Relaxed structures from a DFT study of the C vacancy at the Si core of the Frank partial of vacancy type in SiC (P63mc)

They can include metastable forms and reference structures, such as a clean host or a free molecule. Learned potentials proposed many of the starting structures, and made any amorphous part.

The defect in the dipole's cell (C359Si360, charge -2), relaxed in r2SCAN:
719
Lattice="15.9459 -19.0004 0.0069 16.0182 19.0004 0.1043 0 0 12.3107" pbc="T T T"
Si 21.268 -10.877 0.046
C 15.94 -9.069 0.033
Si 19.476 -8.425 0.048
C 14.197 -6.485 0.047
C 21.255 -8.99 0.053
Si 24.799 -8.025 0.07
C 19.482 -6.538 0.064
C 24.799 -6.156 0.071
Si 15.985 -5.925 0.06
Si 21.235 -5.844 0.068
C 16.03 -4.057 0.087
C 21.248 -3.983 0.08
C 10.707 -3.709 0.062
Si 17.796 -3.43 0.087
Si 12.547 -3.337 0.091
Si 22.968 -3.264 0.076
C 17.87 -1.562 0.106
C 23.137 -1.373 0.078
Si 16.135 -0.938 0.125
Si 21.381 -0.647 0.101
C 16.127 0.926 0.142
Si 19.616 1.463 0.113
C 8.988 2.867 0.116
C 14.298 3.409 0.141
C 19.541 3.355 0.108
Si 10.734 3.749 0.144
Si 21.308 3.889 0.098
Si 16.043 4.05 0.123
C 10.69 5.608 0.11
Si 7.12 5.752 0.066
C 21.298 5.786 0.091
C 16.015 5.925 0.105
Si 12.461 6.379 0.109
Si 17.783 6.551 0.097
C 7.13 7.66 0.066
C 12.469 8.257 0.093
C 17.773 8.449 0.085
Si 10.662 8.691 0.087
Si 15.998 9.072 0.087
C 10.664 10.572 0.073
C 12.686 -1.511 0.164
Si 10.977 -0.87 0.22
Si 14.393 1.549 0.176
C 11.038 0.919 0.277
Si 9.219 1.024 0.39
Si 6.353 0.228 1.228
C 7.997 -3.323 1.411
Si 4.456 -2.31 1.431
C 4.493 -0.36 1.359
C 16.79 -16.753 1.494
C 18.624 -14.199 1.53
C 13.244 -14.033 1.524
Si 15.037 -13.487 1.528
C 9.734 -11.105 1.532
Si 13.29 -10.821 1.545
C 7.947 -8.396 1.511
Si 11.516 -8.15 1.545
C 6.165 -5.683 1.485
Si 7.97 -5.231 1.469
C 2.629 -2.906 1.464
Si 0.789 0.322 1.458
C 6.351 2.286 1.484
Si 2.666 2.878 1.484
Si 20.41 -13.515 1.553
C 15.049 -11.566 1.55
C 20.406 -11.584 1.577
Si 18.612 -10.991 1.566
C 18.602 -9.092 1.581
C 13.27 -8.928 1.558
C 23.926 -8.739 1.606
Si 16.834 -8.45 1.577
Si 22.12 -8.292 1.596
C 16.848 -6.561 1.597
C 22.117 -6.426 1.604
C 11.52 -6.266 1.558
Si 18.616 -5.921 1.603
Si 13.34 -5.832 1.587
Si 23.862 -5.685 1.607
C 13.396 -3.982 1.625
C 18.652 -4.048 1.621
C 23.832 -3.869 1.608
Si 15.182 -3.417 1.63
Si 20.407 -3.356 1.607
Si 9.815 -3.013 1.605
Si 25.476 -2.937 1.61
C 29.111 -2.93 1.606
C 20.501 -1.487 1.616
Si 24.198 -1.049 1.618
C 30.903 -0.305 1.59
C 25.293 0.475 1.598
Si 27.187 0.534 1.6
C 27.38 2.527 1.616
Si 29.191 3.026 1.612
Si 8.038 3.311 1.63
Si 23.898 3.771 1.633
Si 18.67 4.017 1.646
C 8.032 5.222 1.617
C 23.937 5.629 1.625
C 13.374 5.842 1.65
C 18.654 5.903 1.629
Si 25.759 5.99 1.63
Si 9.78 6.104 1.641
Si 15.131 6.533 1.641
Si 20.435 6.467 1.624
C 9.799 7.987 1.628
Si 7.984 8.384 1.608
C 15.125 8.42 1.628
C 20.425 8.364 1.618
Si 23.996 8.707 1.623
Si 13.332 8.945 1.629
Si 18.664 9.059 1.62
C 13.32 10.845 1.616
C 18.645 10.964 1.61
Si 11.51 11.312 1.611
Si 22.204 11.403 1.608
Si 16.862 11.627 1.611
C 11.495 13.226 1.606
C 16.843 13.551 1.6
Si 13.216 14.097 1.604
Si 18.639 14.168 1.59
Si 14.97 16.757 1.589
C 15.272 -1.554 1.664
Si 13.548 -0.916 1.698
Si 18.736 -0.941 1.65
C 13.562 0.926 1.723
C 18.715 0.916 1.657
Si 16.975 1.556 1.666
C 11.679 3.323 1.692
C 22.119 3.264 1.659
C 16.908 3.431 1.658
Si 13.413 3.99 1.676
C 9.946 -1.18 1.79
Si 11.826 1.507 1.787
Si 22.381 1.392 1.896
C 8.76 -0.07 2.04
C 7.281 -0.564 2.611
Si 7.18 -2.515 2.905
Si 3.565 0.304 2.935
C 14.049 -16.69 3.043
Si 15.875 -16.099 3.039
Si 8.848 -7.858 3.049
C 8.833 -5.955 3.025
Si 5.313 -4.956 3.017
C 5.346 -3.008 2.979
C 1.722 -0.326 2.982
C 3.59 2.237 3.013
Si 5.406 2.909 3.033
C 15.921 -14.17 3.064
Si 17.717 -13.554 3.073
Si 12.392 -13.292 3.067
C 17.723 -11.634 3.098
C 12.395 -11.376 3.082
Si 15.947 -10.967 3.094
Si 21.268 -10.878 3.124
Si 10.64 -10.576 3.073
C 15.939 -9.071 3.109
C 21.255 -8.991 3.13
C 10.603 -8.68 3.078
Si 14.18 -8.365 3.104
Si 19.476 -8.426 3.124
Si 24.799 -8.025 3.146
C 14.196 -6.487 3.124
C 19.481 -6.54 3.14
C 24.798 -6.156 3.146
Si 15.983 -5.927 3.138
Si 21.235 -5.846 3.141
Si 10.661 -5.575 3.096
Si 26.516 -5.242 3.15
C 10.707 -3.709 3.14
C 26.482 -3.317 3.149
Si 28.152 -2.318 3.144
C 28.071 -0.266 3.14
Si 29.956 0.355 3.133
Si 24.485 1.286 3.129
C 5.388 4.874 3.084
Si 7.121 5.752 3.144
C 7.131 7.659 3.144
C 21.305 10.834 3.148
Si 19.541 11.575 3.147
C 14.148 13.496 3.144
C 19.529 13.499 3.131
Si 15.928 14.187 3.138
C 15.905 16.115 3.127
Si 17.726 16.748 3.107
C 16.028 -4.059 3.164
C 21.245 -3.981 3.151
Si 17.796 -3.435 3.163
Si 12.547 -3.336 3.168
Si 22.987 -3.294 3.154
C 17.865 -1.567 3.184
C 12.686 -1.51 3.241
C 23.141 -1.409 3.162
Si 16.131 -0.935 3.2
Si 21.338 -0.902 3.191
C 16.119 0.929 3.208
Si 14.388 1.549 3.246
Si 19.538 1.535 3.218
C 8.988 2.867 3.193
C 24.743 3.121 3.171
Si 26.56 3.333 3.163
C 14.295 3.41 3.215
C 19.495 3.406 3.193
Si 10.735 3.749 3.221
Si 21.267 3.942 3.182
Si 16.041 4.05 3.197
C 26.622 5.261 3.166
C 10.691 5.608 3.187
C 21.285 5.821 3.166
C 16.015 5.925 3.18
Si 23.082 6.307 3.165
Si 12.461 6.378 3.186
Si 17.783 6.553 3.169
C 23.08 8.191 3.161
C 12.47 8.257 3.171
C 17.773 8.45 3.159
Si 10.662 8.691 3.165
Si 21.326 8.936 3.156
Si 15.998 9.072 3.163
C 10.664 10.571 3.15
C 15.977 10.977 3.153
Si 14.176 11.556 3.152
Si 10.977 -0.87 3.297
C 21.233 0.904 3.289
C 11.039 0.919 3.353
Si 9.22 1.025 3.467
Si 6.354 0.228 4.306
C 4.493 -0.36 4.437
Si 7.97 -5.231 4.546
C 7.997 -3.323 4.488
C 2.629 -2.906 4.541
Si 4.456 -2.31 4.509
Si 0.786 0.322 4.535
C 16.788 -16.753 4.571
C 18.624 -14.199 4.607
C 13.243 -14.034 4.602
Si 15.036 -13.487 4.607
Si 20.41 -13.515 4.63
C 15.049 -11.567 4.629
C 9.736 -11.1 4.61
Si 18.612 -10.992 4.643
Si 13.291 -10.82 4.625
C 13.27 -8.927 4.637
C 7.947 -8.394 4.588
Si 11.515 -8.149 4.623
C 11.519 -6.266 4.636
C 6.165 -5.682 4.562
C 6.351 2.286 4.561
Si 2.665 2.878 4.561
C 20.406 -11.585 4.655
C 18.601 -9.093 4.658
C 23.926 -8.739 4.684
Si 16.832 -8.454 4.655
Si 22.12 -8.294 4.673
C 16.843 -6.567 4.674
C 22.116 -6.429 4.68
Si 18.61 -5.933 4.682
Si 13.339 -5.831 4.665
Si 23.864 -5.694 4.686
C 18.64 -4.067 4.7
C 13.395 -3.982 4.703
C 23.837 -3.881 4.692
Si 15.182 -3.416 4.707
Si 20.391 -3.402 4.7
Si 9.816 -3.013 4.682
Si 25.479 -2.941 4.692
C 29.108 -2.93 4.683
C 15.271 -1.553 4.741
C 20.469 -1.556 4.718
Si 24.202 -1.058 4.697
Si 18.721 -0.937 4.725
C 30.896 -0.306 4.667
C 25.261 0.479 4.687
Si 27.169 0.532 4.682
C 18.65 0.922 4.734
Si 16.938 1.558 4.75
C 27.38 2.525 4.695
Si 29.19 3.024 4.692
Si 8.039 3.311 4.708
C 22.101 3.348 4.725
C 16.891 3.436 4.739
Si 23.89 3.779 4.706
Si 18.646 4.044 4.726
C 8.032 5.222 4.695
C 23.94 5.64 4.702
C 13.375 5.842 4.727
C 18.644 5.923 4.712
Si 25.76 5.995 4.706
Si 9.78 6.103 4.719
Si 15.132 6.533 4.719
Si 20.426 6.486 4.704
C 9.8 7.987 4.705
Si 7.985 8.384 4.685
C 15.126 8.421 4.705
C 20.422 8.376 4.697
Si 23.997 8.71 4.701
Si 13.332 8.945 4.706
Si 18.662 9.063 4.698
C 13.32 10.845 4.693
C 18.644 10.966 4.688
Si 11.51 11.312 4.689
Si 22.204 11.403 4.686
Si 16.861 11.628 4.689
C 11.493 13.226 4.683
C 16.842 13.551 4.678
Si 13.214 14.097 4.682
Si 18.639 14.168 4.668
Si 14.968 16.757 4.666
Si 13.547 -0.914 4.775
C 13.562 0.928 4.8
Si 22.164 1.478 4.809
C 11.679 3.323 4.769
Si 13.413 3.99 4.753
C 9.948 -1.18 4.867
Si 11.826 1.508 4.864
C 8.762 -0.07 5.118
C 7.282 -0.563 5.688
Si 7.18 -2.515 5.983
Si 3.564 0.303 6.012
C 14.051 -16.69 6.121
Si 15.875 -16.099 6.117
C 15.922 -14.171 6.142
Si 12.385 -13.3 6.144
Si 8.848 -7.857 6.127
C 8.833 -5.954 6.103
Si 5.313 -4.956 6.095
C 5.346 -3.008 6.056
C 1.72 -0.327 6.059
C 3.59 2.237 6.09
Si 5.406 2.909 6.11
Si 17.717 -13.554 6.15
C 17.723 -11.634 6.176
C 12.391 -11.381 6.16
Si 15.947 -10.967 6.172
Si 21.268 -10.878 6.202
Si 10.64 -10.574 6.151
C 15.939 -9.072 6.188
C 21.255 -8.991 6.208
C 10.603 -8.678 6.156
Si 14.18 -8.364 6.182
Si 19.476 -8.429 6.203
Si 24.799 -8.028 6.226
C 14.195 -6.486 6.202
C 19.48 -6.545 6.219
C 24.798 -6.16 6.227
Si 15.982 -5.928 6.216
Si 21.237 -5.858 6.224
Si 10.661 -5.574 6.174
Si 26.516 -5.244 6.229
C 16.025 -4.059 6.242
C 21.248 -4.001 6.235
C 10.707 -3.709 6.218
Si 17.791 -3.437 6.242
Si 12.548 -3.336 6.246
Si 22.985 -3.299 6.232
C 26.484 -3.321 6.229
Si 28.15 -2.319 6.223
C 23.135 -1.414 6.235
C 28.062 -0.266 6.221
Si 29.951 0.355 6.212
Si 24.373 1.267 6.228
C 24.708 3.096 6.239
Si 26.538 3.312 6.236
C 5.387 4.874 6.162
C 26.61 5.247 6.243
Si 7.121 5.752 6.222
C 21.28 5.841 6.247
Si 23.083 6.313 6.241
C 7.131 7.659 6.222
C 23.081 8.196 6.239
C 12.471 8.256 6.249
C 17.772 8.457 6.24
Si 10.663 8.69 6.242
Si 21.326 8.939 6.236
Si 15.996 9.074 6.242
C 10.665 10.57 6.228
C 21.305 10.836 6.227
C 15.976 10.978 6.231
Si 14.175 11.556 6.23
Si 19.54 11.576 6.225
C 14.147 13.496 6.221
C 19.529 13.499 6.209
Si 15.928 14.187 6.215
C 15.904 16.116 6.204
Si 17.726 16.748 6.185
C 17.858 -1.568 6.262
C 12.688 -1.51 6.319
Si 16.126 -0.934 6.28
Si 21.331 -0.898 6.25
C 16.103 0.93 6.297
C 21.171 0.915 6.267
Si 19.491 1.545 6.272
Si 14.379 1.55 6.33
C 8.989 2.867 6.271
C 14.29 3.411 6.296
C 19.484 3.419 6.264
Si 10.736 3.749 6.299
Si 21.256 3.971 6.254
Si 16.033 4.053 6.278
C 10.692 5.608 6.265
C 16.013 5.928 6.261
Si 12.463 6.378 6.264
Si 17.778 6.562 6.252
Si 10.978 -0.869 6.375
C 11.041 0.92 6.432
Si 9.221 1.025 6.545
Si 6.354 0.229 7.383
C 4.493 -0.36 7.514
C 16.788 -16.753 7.649
C 6.165 -5.682 7.641
Si 7.97 -5.231 7.625
C 7.997 -3.323 7.566
C 2.629 -2.906 7.619
Si 4.456 -2.31 7.586
Si 0.786 0.322 7.612
C 6.351 2.286 7.639
Si 2.665 2.878 7.639
C 18.624 -14.199 7.685
C 13.243 -14.034 7.679
Si 15.036 -13.487 7.684
Si 20.41 -13.515 7.708
C 15.049 -11.567 7.706
C 20.406 -11.585 7.733
C 9.736 -11.1 7.687
Si 18.612 -10.992 7.722
Si 13.291 -10.821 7.701
C 18.601 -9.093 7.737
C 13.27 -8.927 7.715
Si 16.832 -8.454 7.733
C 7.947 -8.394 7.667
Si 11.515 -8.149 7.701
C 11.519 -6.265 7.714
Si 13.339 -5.831 7.743
C 30.896 -0.306 7.744
Si 22.167 1.475 7.727
Si 18.639 14.168 7.745
Si 14.968 16.757 7.744
C 23.926 -8.74 7.763
Si 22.12 -8.295 7.754
C 16.843 -6.567 7.752
C 22.116 -6.429 7.765
Si 18.61 -5.933 7.759
Si 23.864 -5.694 7.767
C 18.64 -4.067 7.777
C 13.395 -3.982 7.781
C 23.837 -3.881 7.77
Si 15.182 -3.416 7.787
Si 20.392 -3.402 7.775
Si 9.816 -3.013 7.76
Si 25.478 -2.939 7.768
C 29.108 -2.93 7.762
C 15.271 -1.553 7.823
C 20.47 -1.556 7.783
Si 24.199 -1.055 7.771
Si 18.721 -0.937 7.798
C 25.261 0.479 7.769
Si 27.169 0.531 7.768
C 18.649 0.922 7.813
Si 16.938 1.558 7.833
C 27.38 2.524 7.77
Si 29.19 3.024 7.768
Si 8.039 3.311 7.785
C 11.679 3.323 7.85
C 22.1 3.349 7.782
C 16.89 3.437 7.818
Si 23.889 3.778 7.776
Si 13.413 3.99 7.835
Si 18.646 4.045 7.803
C 8.032 5.222 7.773
C 23.94 5.64 7.779
C 13.375 5.842 7.807
C 18.644 5.924 7.793
Si 25.76 5.995 7.784
Si 9.781 6.103 7.797
Si 15.132 6.534 7.8
Si 20.426 6.487 7.788
C 9.8 7.987 7.783
Si 7.985 8.383 7.763
C 15.126 8.421 7.785
C 20.422 8.377 7.778
Si 23.997 8.71 7.779
Si 13.332 8.945 7.785
Si 18.662 9.064 7.779
C 13.32 10.845 7.771
C 18.644 10.967 7.767
Si 11.51 11.312 7.767
Si 22.204 11.403 7.765
Si 16.861 11.628 7.767
C 11.493 13.226 7.762
C 16.842 13.552 7.755
Si 13.214 14.097 7.76
C 9.948 -1.18 7.945
Si 13.547 -0.914 7.856
C 13.562 0.928 7.886
Si 11.826 1.508 7.946
C 8.762 -0.07 8.195
C 7.282 -0.563 8.766
C 5.346 -3.008 9.134
Si 7.18 -2.515 9.06
C 1.722 -0.326 9.136
Si 3.565 0.304 9.089
C 14.05 -16.69 9.199
Si 15.875 -16.099 9.195
C 15.921 -14.17 9.22
Si 17.717 -13.554 9.228
Si 12.392 -13.292 9.222
C 12.394 -11.377 9.238
Si 10.64 -10.575 9.229
C 10.603 -8.679 9.235
Si 8.848 -7.858 9.206
C 8.833 -5.955 9.182
Si 5.313 -4.956 9.173
C 21.229 0.904 9.247
C 3.59 2.237 9.168
Si 5.406 2.909 9.188
C 5.388 4.874 9.239
C 17.723 -11.634 9.254
Si 15.947 -10.967 9.25
Si 21.268 -10.878 9.28
C 15.939 -9.071 9.267
C 21.255 -8.991 9.287
Si 14.18 -8.365 9.26
Si 19.476 -8.426 9.281
Si 24.799 -8.025 9.305
C 14.196 -6.487 9.28
C 19.481 -6.54 9.297
C 24.798 -6.157 9.307
Si 15.983 -5.927 9.293
Si 21.235 -5.846 9.306
Si 10.661 -5.575 9.252
Si 26.516 -5.242 9.308
C 16.028 -4.059 9.32
C 21.246 -3.982 9.32
C 10.707 -3.709 9.295
Si 17.796 -3.435 9.32
Si 12.547 -3.336 9.324
Si 22.987 -3.294 9.31
C 26.483 -3.317 9.308
Si 28.152 -2.318 9.302
C 17.865 -1.568 9.339
C 23.141 -1.408 9.31
Si 21.338 -0.903 9.311
C 28.072 -0.267 9.302
Si 29.957 0.354 9.291
Si 24.475 1.287 9.327
Si 19.535 1.536 9.326
C 8.989 2.867 9.349
C 24.742 3.121 9.305
Si 26.559 3.332 9.307
C 19.495 3.408 9.335
Si 21.266 3.947 9.323
C 26.622 5.26 9.321
C 10.691 5.608 9.343
Si 7.121 5.752 9.299
C 21.285 5.824 9.326
C 16.015 5.925 9.342
Si 23.082 6.308 9.317
Si 12.462 6.378 9.343
Si 17.783 6.554 9.335
C 7.131 7.659 9.299
C 23.08 8.192 9.317
C 12.47 8.257 9.327
C 17.773 8.451 9.322
Si 10.662 8.691 9.32
Si 21.326 8.936 9.317
Si 15.998 9.072 9.322
C 10.664 10.571 9.306
C 21.305 10.834 9.306
C 15.977 10.977 9.309
Si 14.176 11.556 9.308
Si 19.541 11.575 9.303
C 14.148 13.496 9.299
C 19.529 13.499 9.287
Si 15.928 14.187 9.293
C 15.905 16.115 9.281
Si 17.726 16.748 9.262
C 12.686 -1.51 9.398
Si 16.132 -0.936 9.361
C 16.119 0.929 9.386
Si 14.388 1.549 9.415
C 14.296 3.41 9.377
Si 10.735 3.749 9.378
Si 16.041 4.051 9.36
Si 10.977 -0.87 9.454
C 11.039 0.919 9.511
Si 9.22 1.025 9.624
Si 6.353 0.229 10.46
C 7.997 -3.323 10.644
C 4.493 -0.36 10.592
Si 22.391 1.408 10.617
C 16.79 -16.753 10.726
C 7.947 -8.396 10.745
C 6.165 -5.683 10.718
Si 7.97 -5.231 10.702
C 2.629 -2.906 10.696
Si 4.456 -2.31 10.664
Si 0.789 0.322 10.69
C 6.351 2.286 10.717
Si 2.666 2.878 10.717
C 18.624 -14.199 10.763
C 13.243 -14.033 10.758
Si 15.037 -13.487 10.763
Si 20.41 -13.515 10.786
C 15.049 -11.566 10.785
C 20.406 -11.584 10.81
C 9.734 -11.104 10.765
Si 18.612 -10.991 10.799
Si 13.29 -10.822 10.781
C 18.602 -9.092 10.814
C 13.27 -8.928 10.794
C 23.926 -8.739 10.84
Si 16.834 -8.45 10.81
Si 22.12 -8.292 10.831
Si 11.515 -8.15 10.779
C 16.848 -6.561 10.83
C 22.117 -6.427 10.841
C 11.52 -6.266 10.792
Si 18.616 -5.922 10.838
Si 13.34 -5.832 10.821
Si 23.862 -5.686 10.846
Si 9.815 -3.013 10.838
Si 25.477 -2.94 10.85
C 29.111 -2.93 10.839
Si 24.203 -1.052 10.848
C 30.903 -0.305 10.822
Si 27.187 0.533 10.848
C 27.38 2.527 10.849
Si 29.191 3.026 10.848
C 22.12 3.273 10.844
Si 23.899 3.775 10.847
Si 7.985 8.384 10.841
C 13.32 10.845 10.849
C 18.645 10.964 10.845
Si 11.51 11.312 10.845
Si 22.204 11.403 10.842
Si 16.862 11.627 10.845
C 11.494 13.226 10.839
C 16.843 13.551 10.833
Si 13.216 14.097 10.837
Si 18.639 14.168 10.823
Si 14.97 16.757 10.822
C 13.396 -3.982 10.859
C 18.652 -4.049 10.856
C 23.832 -3.87 10.853
Si 15.182 -3.417 10.864
Si 20.407 -3.356 10.868
C 15.272 -1.554 10.9
C 20.502 -1.488 10.887
Si 13.548 -0.916 10.934
Si 18.737 -0.942 10.873
C 25.296 0.473 10.855
C 18.711 0.916 10.889
Si 16.974 1.556 10.917
Si 8.038 3.311 10.863
C 11.68 3.323 10.927
C 16.907 3.431 10.9
Si 13.414 3.99 10.912
Si 18.67 4.018 10.883
C 8.032 5.222 10.85
C 23.938 5.632 10.857
C 13.374 5.842 10.885
C 18.654 5.904 10.877
Si 25.76 5.991 10.86
Si 9.78 6.104 10.875
Si 15.132 6.533 10.877
Si 20.435 6.468 10.869
C 9.799 7.987 10.861
C 15.125 8.42 10.863
C 20.425 8.365 10.858
Si 23.996 8.708 10.857
Si 13.332 8.945 10.862
Si 18.664 9.059 10.857
C 9.946 -1.18 11.023
C 13.563 0.926 10.963
Si 11.826 1.507 11.024
C 8.76 -0.07 11.273
C 7.281 -0.564 11.844
Si 7.179 -2.515 12.138
C 5.346 -3.008 12.212
C 1.723 -0.326 12.215
Si 3.565 0.304 12.167
C 3.59 2.237 12.246
C 14.053 -16.69 12.276
Si 15.877 -16.098 12.272
C 15.923 -14.17 12.297
Si 17.717 -13.554 12.306
Si 12.383 -13.304 12.3
C 17.723 -11.633 12.332
C 12.388 -11.384 12.315
Si 15.948 -10.965 12.327
Si 10.638 -10.577 12.306
C 10.603 -8.681 12.312
Si 14.181 -8.363 12.337
Si 8.848 -7.858 12.283
C 8.833 -5.956 12.259
Si 10.661 -5.575 12.33
Si 5.313 -4.956 12.25
Si 5.406 2.909 12.266
C 5.388 4.874 12.317
Si 17.727 16.748 12.34
Si 26.517 -5.242 12.385
C 26.486 -3.316 12.385
Si 28.157 -2.318 12.379
C 28.087 -0.265 12.377
Si 29.964 0.354 12.367
Si 24.407 1.233 12.38
C 24.695 3.073 12.393
Si 26.538 3.304 12.39
C 26.604 5.239 12.399
Si 23.085 6.302 12.397
C 23.079 8.186 12.395
Si 21.327 8.935 12.392
C 21.306 10.833 12.382
C 15.977 10.976 12.386
Si 14.177 11.555 12.386
Si 19.542 11.575 12.38
C 14.149 13.495 12.377
C 19.529 13.499 12.365
Si 15.929 14.187 12.371
C 15.905 16.115 12.359
